At the LAK on r2SCAN geometries level, an In atom (bonded to 5 O; 3.86 Å from the defect) at an O vacancy (charge 0; the missing O was bonded to 4 In; nearest metals In at 1.5 Å, In at 2.2 Å, In at 2.2 Å, In at 2.5 Å and In at 3.7 Å) in amorphous oxide of In and Ga in the atomic ratio 3:1 (remark: such values missed their lab check, which had only other elements; a learned potential made the glass) shows a nuclear quadrupole interaction constant C_Q(¹¹⁵In) of 201 MHz.
According to HSE06 hybrid DFT, a complex of an O vacancy defect and antisite N on the O sublattice in orthorhombic Si2N2O (space group #36) (charge-state-specific ground-state geometry) (remark: not checked against measurements) has an Ω_rel at q = 0 of -5.9 Å³.
According to HSE06 hybrid DFT, a complex of a Ga vacancy defect and antisite As on the Ga sublattice in GaAs (charge -2, spin 1/2, about Cs symmetry, nucleus: Ga with 4 As at 2.45 to 2.46 Å, 6.11 Å from the atom with the most spin, mean of 2 alike) (remark: the isotropic part lacks core polarization) has an A_iso(⁶⁹Ga) of 54.5 MHz and a ⁶⁹Ga anisotropic hyperfine parameter b (A∥ = a + 2b) of 1.59 MHz.
At the rev-vdW-DF2 level, the reaction Mo(CH3NCH2)(N(CH3)2)3* → Mo(N(CH3)2)3* + CH3NCH2* on Mo/Si-terminated tetragonal MoSi2(110) (remark: this method puts whole depositions too far uphill) shows a reaction energy with each species adsorbed separately of -0.89 eV.
According to ωB97X-D3(BJ), an intermediate of the gas-phase ligand exchange Ir(acac)(cod) + AlI3 → Ir(cod)I + Al(acac)I2 (singlet, with both the old and the new bonds; acac: acetylacetonate, cod: 1,5-cyclooctadiene) has an Ir-O bond length (bond that breaks during the reaction) of 2.12 angstrom, an iridium-oxygen bond order from Mayer analysis for the bond that the reaction breaks of 0.32, an Al-I bond length (bond that breaks during the reaction) of 2.58 angstrom, an aluminum-iodine bond order from Mayer analysis for the bond that the reaction breaks of 0.81, a r_Ir–I (bond formed during the reaction) of 2.68 angstrom and an iridium-iodine bond order from Mayer analysis for the bond that the reaction forms of 0.48.
At the HSE06-D3(BJ) on r2SCAN+rVV10 geometries level, a lone F atom on freestanding monolayer h-BN hosting a 21.8° tilt boundary of 5–7 rings with homonuclear N–N bonds (lower-side approach, landing configuration, relaxed defect asymmetric between its two faces, one called upper) (remark: the gap may be that of the cell's other boundary) shows a theoretical electronic bandgap at the Gamma point (periodic sheet, 96 atoms) of 1.85 eV.
According to non-spin-polarized r2SCAN+rVV10//rev-vdW-DF2, the reaction CFCCHC(CF2)O* → CF2CCHCCF* + O* on θ-CuAl2(101) (remark: the same calculation in rev-vdW-DF2 missed its lab check; these minima needn't be the lowest) has a forward reaction barrier relative to the local minimum directly before the TS of 0.769 eV and a reverse activation barrier from the local minimum immediately after the transition state of 2.127 eV.
At the HSE06 hybrid DFT level, N in an interstitial position in monoclinic ZrO2 (total magnetic moment 0 μB for q = -1 and 1 μB for q = -2) (remark: a lower electronic state was found; one charge is never the lowest (negative U); one vibration describes it poorly; from an extrapolated curve; such barriers missed their lab check, and real ones can be far lower) shows a classical electron capture barrier at charge -1 from the configuration coordinate diagram of 0.87 eV and a Marcus-theory energy barrier to electron capture, initial charge -1 of 0.46 eV.
According to HSE06 ΔSCF on r2SCAN+rVV10 geometries, a surface Ga atom (bonded to 3 N, and to Cl of the adsorbate; 1.9 Å below the adsorbate-free surface's top heavy atom) beside reacted SiMe3Cl (split into C3H10OSi (with OH from the slab, with no bond to the surface) and Cl (on Ga)) on GaN(0001), with OH on three in four of the top Ga atoms and H2O on the rest (coverage 0.95 per nm²) (remark: its lab check passed, but had no case like this; the slab has an unscreened polarization field; the surface is metastable, as it has a lower form; the slab's own field lowers the top's lines by roughly 0.2 eV against the substrate's; other products may be lower) has a Ga 2p3/2 binding energy shift relative to the substrate peak of 0.11 eV.
According to RPBE//rev-vdW-DF2, the reaction SiH2Cl2* → SiH2Cl* + Cl* on Si-terminated Mo3Si(110) precovered with 3.7 N(CH3)2 per nm² (surface cell area 1.35 nm²) (remark: not checked against measurements; the layer rearranges into a higher form than its reference, and a lower one may exist; the search may have missed a lower arrangement of the layer) has a reaction energy with each species adsorbed separately of 0.53 eV.
At the harmonic transition-state theory on r2SCAN+rVV10//rev-vdW-DF2 level, the reaction N(CH3)2* → CH3NCH2* + H* on Co/Si-terminated CoSi(100) precovered with 12.8 Si per nm² (1.17 nm² cell) (remark: the same calculation in rev-vdW-DF2 missed its lab check on clean surfaces' barriers; the barrier may be too high, as the path starts above the reactants' lowest state; the surface itself rearranges; the slab's lower magnetic state isn't used) shows a lg(k_fwd/s⁻¹) at 200 °C of -4.0, a lg(k_fwd/s⁻¹) at 300 °C of -0.9 and a lg(k_fwd/s⁻¹) at 400 °C of 1.2.
According to PBEsol at r2SCAN's lattice, C on Si's site next to O on C's site in 3C-SiC (space group F-43m) (3C polytype, charge +1, C3v symmetry) has a mean separation of the defect's carbon atom from 3 neighbouring carbon atoms of 1.549 angstrom and an average O–Si bond length over 3 bonds to the defect O of 1.844 angstrom.